Computed values

(101) surface of α-cristobalite SiO₂ with 4.9 Q³ silanols/nm², band of the Si-O stretch of OH bonded to Si (one mode per cell) at the reacting site after the step O-Hf(C5H5)(NMe2)(OH)* + H2O → O-Hf(C5H5)(OH)2* + HNMe2 (earlier: HfCp(NMe2)3 binds at O-H and loses NMe2 as HNMe2, then H2O replaces the grafted group's NMe2 with OH, releasing HNMe2), computational cell 1.6 nm² in area; r²SCAN+rVV10 (remark: the product may have lower forms); bond length averaged over the stretching bonds: 1.618 Å; Cartesian interatomic force constant along the bond: 27.6 eV/Å²